{"compound": "tungsten substituting for copper at the Σ5 (310)[001] symmetric tilt grain boundary in θ-CuAl2", "system": "one solute atom per 0.91 nm²", "method": "RPBE", "remark": "not checked against measurements; the solute relaxes over 1 Å off that site", "segregation energy from a substitutional site in bulk CuAl2 (negative if bound) (most stable site) [eV]": -0.19}
{"compound": "MoN(CO)2(ads) on β-Mo2N(001) (Mo/N-term.)", "method": "rev-vdW-DF2", "remark": "some starts fell apart, so it may be short-lived", "net Bader charge on the adsorbate [e]": -1.52, "work function change on adsorption (one adsorbate per 1.08 nm²) [eV]": 0.51, "highest harmonic wavenumber of the adsorbate [cm-1]": 1552}
{"compound": "hydroxylated m-HfO2(-111) (2.3 terminal OH and 2.3 μ-OH per nm²)", "system": "band of the O-H stretch of hydrogen-bonded OH bonded to two Hf and Mo (one mode per cell) at the reacting site after the step Mo(CO)6 → Mo(CO)5* + CO, 1.3 nm² cell", "method": "r2SCAN+rVV10", "remark": "such values missed their lab check in r2SCAN+rVV10; the product may have lower forms", "harmonic wavenumber [cm-1]": 2683, "harmonic wavenumber with D in place of H [cm-1]": 1963}
{"compound": "4H-silicon carbide", "space_group": "P63mc", "system": "complex formed by the H interstitial and B replacing Si, 4H polytype, charge 0, C3v symmetry, local vibrational mode: the 3rd highest of 3, a bend or wag of H across its bond to C, 2-fold degenerate, in a phonon gap", "method": "HSE06 at r2SCAN's lattice", "remark": "its lab check passed, but had no case like this", "harmonic wavenumber (96-site cell, one k-point) [cm-1]": 649}
{"compound": "clean C54-TiSi2(001)", "system": "reaction butanal → C4H7O* + H* (by C-H scission), 1.57 nm² cell", "method": "optB88-vdW//r2SCAN+rVV10", "remark": "not checked against measurements; other bonds change too; the slab has a lower form", "reaction energy (from the separated reactants to the adsorbed products, with the surface annealed) [eV]": -1.97}
{"compound": "rutile TiO2 with 1 Ba for Ti and 2 Ta for Ti in 8 formula units", "system": "lowest arrangement found, stress-free, space group Cm, the ideal rutile cell's axes a ≤ b", "method": "DFT (PBEsol)", "remark": "not checked against measurements; the rutile cell is probably only metastable; the rutile cell is partly reconstructed", "lattice constant a [Å]": 5.286, "lattice constant b [Å]": 5.286, "lattice constant c [Å]": 3.068, "volume per formula unit [Å³]": 41.25, "largest deviation of a cell angle from 90° [degrees]": 15.6}
{"compound": "bare Ru(0001)", "system": "Cl atom (bonded to 3 Ru of the surface) of the adsorbed product of the step HfCl4 → HfCl3* + Cl*, coverage 0.99 per nm²", "method": "r2SCAN on r2SCAN+rVV10 geometries", "remark": "the product may have lower forms", "Bader charge of Cl (ground state) [e]": -0.46, "Bader charge of Cl (with the core hole, counting its charge) [e]": -0.02, "adsorbate's gain of Bader electrons with the core hole (which overstates the charge transfer)": 0.62}
{"compound": "α-alumina", "system": "complex formed by an Al-site vacancy and Si replacing Al, charge +1, spin 3/2, about C3 symmetry, nucleus: Al with 6 O at 1.82 to 2.00 Å, 1.93 Å from the atom with the most spin, mean of 3 alike", "method": "DD-PBE0 on HSE06 geometries", "remark": "the ground state is unsure", "quadrupole coupling eQVzz/h of ²⁷Al [MHz]": 3.56, "net spin on the atom (in its Voronoi cell) [electrons]": -0.007}
{"compound": "indium zinc oxide (amorphous, 1 In per 5 Zn)", "system": "In atom (bonded to 5 O; 2.97 Å from the defect) at interstitial H (charge -1; as H on metal; nearest metals Zn at 1.7 Å, Zn at 1.7 Å, In at 2.7 Å, In at 3.0 Å and Zn at 3.0 Å)", "method": "LAK on r2SCAN geometries", "remark": "such values missed their lab check, which had only other elements; a learned potential made the glass; usually not the lowest form at this charge", "quadrupole coupling C_Q of ¹¹⁵In [MHz]": 242}
{"compound": "oxygen vacancy with incorporated sulfur near the interface between amorphous HfO2 and the amorphous In2O3 beneath it", "system": "2.0 Å into the amorphous HfO2 from interface 1", "method": "r2SCAN meta-GGA", "remark": "one site in one model; a lower structure may be missing; not checked against measurements", "passivation reaction energy (negative if exothermic) exchanging atoms with orthorhombic S8 (Fermi level at mid-gap of amorphous In2O3) [eV]": -0.96, "passivation reaction energy (negative if exothermic) from H2S, releasing H2 (Fermi level at mid-gap of amorphous In2O3) [eV]": -0.67}
{"compound": "the gas-phase ligand exchange Ir(acac)(CO)2 + SiH(CH3)3 → IrH(CO)2 + Si(CH3)3(OC(CH3)(CHC(CH3)(O)))", "system": "acac: acetylacetonate", "method": "transition-state theory with Eckart tunneling on ωB97M-V//ωB97X-D3(BJ)", "remark": "not checked against measurements", "log10 of the reaction probability per collision (100 °C, high-pressure limit)": -19.6, "log10 of the reaction probability per collision (200 °C, high-pressure limit)": -16.7, "log10 of the reaction probability per collision (300 °C, high-pressure limit)": -14.9, "log10 of the reaction probability per collision (400 °C, high-pressure limit)": -13.5}
{"compound": "gas-phase ion-pair formation e⁻ + tmeda → CH3NCH2CH2N(CH3)2⁺ (rearranged) + CH3⁻ + e⁻", "system": "parent molecule: tetramethylethylenediamine", "method": "r2SCAN-D4//ωB97X-D3(BJ)", "remark": "not checked against measurements", "thermochemical threshold energy at 0 K [eV]": 8.00}
{"compound": "bcc-Mo Σ11[1-10](332) STGB with H impurities", "system": "interstitial, 1.07 solute atoms per nm²", "method": "LAK + Landauer transport", "remark": "the same calculation in r2SCAN missed its lab check on pure metals' clean boundaries; may not be converged", "specific resistance added to the clean boundary's [fΩ m²]": -0.003, "specific resistance [fΩ m²]": 0.954, "mean electron reflection probability [%]": 52.5, "Landauer conductance per area [×10¹⁵ S/m²]": 0.5501}
{"compound": "pristine TiN(100)", "system": "reaction HfCpCl3 → Hf(C5H5)Cl2* + Cl* (HfCpCl3 = trichloro(cyclopentadienyl)hafnium), 1.16 nm² cell", "method": "RPBE//r2SCAN+rVV10", "remark": "not checked against measurements", "reaction energy (from the separated reactants to the adsorbed products) [eV]": -0.15}
{"compound": "single gas-phase pair of neutral Y and Sb atoms", "system": "lowest electronic state found", "method": "scalar-relativistic r2SCAN", "energy of the next electron configuration found above the lowest (0.3 Å apart) [eV]": 0.01, "energy of the next electron configuration found above the lowest (0.35 Å apart) [eV]": 0.60, "energy of the next electron configuration found above the lowest (0.4 Å apart) [eV]": 0.17, "energy of the next electron configuration found above the lowest (0.5 Å apart) [eV]": 0.90, "energy of the next electron configuration found above the lowest (0.6 Å apart) [eV]": 0.10, "energy of the next electron configuration found above the lowest (0.7 Å apart) [eV]": 0.85}
{"compound": "alpha-quartz SiO2", "space_group": "P3221", "system": "As on Si's site next to F on O's site, in its lowest form at each charge", "method": "r2SCAN meta-GGA", "remark": "not checked against measurements", "relaxation volume (charge 0) [Å³]": 26.3, "slope of the formation energy with tensile biaxial strain in the (001) plane (charge 0) [meV/%]": -122, "slope of the formation energy with tensile strain under uniaxial stress along [100] (charge 0, minimum over orientations) [meV/%]": -74, "slope of the formation energy with tensile strain under uniaxial stress along [100] (charge 0, maximum over orientations) [meV/%]": -23}
{"compound": "gas-phase reaction HfCpCl3 + Si(OCH3)(OSiH3)3 → Hf(CH3O)CpCl2 + SiCl(OSiH3)3", "system": "second reactant: a molecular model of a methoxy group; surface modeled: silica", "method": "r2SCAN-D4//ωB97X-D3(BJ)", "remark": "not checked against measurements", "reaction enthalpy at 298 K [kJ/mol]": 28.5}
{"compound": "RuAl", "space_group": "Pm-3m", "system": "O trapped at a vacancy of Ru, O next to 2 Al and 3 Ru, including the vacancy's formation, O taken from H2O with release of H2, removed Ru referred to the pure element", "method": "PBEsol on rescaled r2SCAN geometries", "remark": "not checked against measurements", "solution energy (without zero-point energy) [eV]": 2.68, "solution energy (with zero-point energy from r2SCAN) [eV]": 2.47}
{"compound": "gas-phase ion-pair formation e⁻ + GaMe3(PMe3) → GaMe3⁻ + PMe3⁺ + e⁻", "method": "r2SCAN-D4//ωB97X-D3(BJ)", "remark": "not checked against measurements", "thermochemical threshold energy at 0 K [eV]": 8.37}
{"compound": "benzene adsorbed on bare θ-TaN(0001), ending in Ta", "system": "coverage 1.12 per nm², intact", "method": "r2SCAN+rVV10", "remark": "the surface is metastable, as it has a lower form", "shortest bond from adsorbate C to surface Ta [Å]": 2.36, "largest change in C-C bond length on adsorption [Å]": 0.153}
{"compound": "wurtzite AlN with Be on 12.5% of the cation sites and Si on 12.5% of the cation sites", "system": "stress-free, one quasi-random Al36Be6Si6N48 cell", "method": "HSE06 hybrid DFT", "remark": "the same calculation in r2SCAN+rVV10 missed its lab check", "electromechanical coupling kt² [%]": 4.8}
{"compound": "RhLuGe", "space_group": "Pnma", "system": "r2SCAN structure, axes b < a < c", "method": "r2SCAN + Boltzmann transport with a constant relaxation time", "remark": "this method missed its lab check on Hall coefficients for a constant mean free path", "ordinary weak-field Hall coefficient at 295 K (negative if electron-like) (field along a) [×10⁻¹⁰ m³/C]": 3.47, "ordinary weak-field Hall coefficient at 295 K (negative if electron-like) (field along b) [×10⁻¹⁰ m³/C]": 2.29, "ordinary weak-field Hall coefficient at 295 K (negative if electron-like) (field along c) [×10⁻¹⁰ m³/C]": -3.01, "ordinary weak-field Hall coefficient at 295 K (negative if electron-like) (averaged over directions) [×10⁻¹⁰ m³/C]": 0.916}
{"compound": "Si(100)-(2×1) with the dangling bond of each dimer atom saturated by H", "system": "band of the Si-H stretch of SiH bonded to three Si (2 modes per cell) at the reacting site after the step Si-H* + Si(nPr)Cl3 → Si-Si(nPr)Cl2* + HCl, 1.2 nm² cell", "method": "rev-vdW-DF2", "remark": "not checked against measurements; the product may have lower forms", "infrared intensity (per cell, field normal to the surface) [km/mol]": 19}
{"compound": "amorphous InGaZnO4", "system": "O atom (bonded to 1 In, 1 Ga and 2 Zn; 2.59 Å from the defect) at an O vacancy holding two H (charge 0; as two H on metals; the missing O was bonded to 2 In, 1 Ga and 1 Zn; nearest metals In at 2.1 Å, Zn at 2.2 Å, Ga at 2.3 Å, In at 2.6 Å and Zn at 3.0 Å)", "method": "HSE06 on r2SCAN geometries", "remark": "such values missed their lab check; a learned potential made the glass", "quadrupole coupling C_Q of ¹⁷O [MHz]": -2.71}